{"compound": "HfSn3O8", "space_group": "P2", "system": "at 12 GPa", "method": "PBEsol", "V/N [Å^3/atom]": 11.2}
{"compound": "TiNiCo₂", "space_group": "P4/mmm", "method": "SOGGA11", "total magnetic moment per atom [μB/atom]": 0.32}
{"compound": "La₂Y₂PtCu₃", "space_group": "Pmm2", "system": "Pmm2-type order, 25% pairs of dissimilar atoms", "method": "HSE06", "near-Fermi-level density of states (DOS, window half-width ≈ 0.4 eV) [states/eV per atom]": 0.684}
{"compound": "ZrNbGa", "space_group": "I4/mmm", "system": "+1% uniaxial deformation along [110]", "method": "PBEsol", "V/N [Å^3/atom]": 18.5}
{"compound": "TiTaRe₂Mo₂", "space_group": "Imm2", "system": "20 GPa", "method": "r²SCAN", "near-Fermi-level density of states (DOS, window half-width ≈ 0.2 eV) [states/eV per atom]": 0.967}
{"compound": "trisilver phosphate (Ag₃PO₄)", "space_group": "P-43n", "method": "sX-LDA", "calculated minimum vertical band gap [eV]": 1.998, "median of the energy distribution of optical transitions [eV]": 10.17}
{"compound": "AgCu8", "space_group": "C2/m", "method": "MACE-MPA-0 (machine-learned potential)", "V/N [Å^3/atom]": 12.7}
{"compound": "TiPtNi₂Si₄", "space_group": "Pm", "system": "-1% uniaxial deformation along [001]", "method": "WC", "V/N [Å^3/atom]": 13.7}
{"compound": "Ti₂ZnBr₄", "space_group": "C2/m", "system": "in the Ti₂HgBr₄ lattice", "method": "PBEsol+DMFT", "maximum PM-phase persistent d-shell moment [μB]": 0.253, "maximum instantaneous local moment of a d shell [μB]": 1.608}
{"compound": "double perovskite barium manganese tungstate", "method": "PBEsol", "remark": "not the ground state", "total magnetic moment per atom [μB/atom]": 0.49}
{"compound": "BaMgZn₂", "space_group": "R3m", "system": "+2% uniaxial deformation along [0001]", "method": "LDA", "V/N [Å^3/atom]": 25.5}
{"compound": "SrLi₂SiTe₄", "space_group": "I-42m", "method": "HSE12s", "calculated band-gap energy [eV]": 1.26}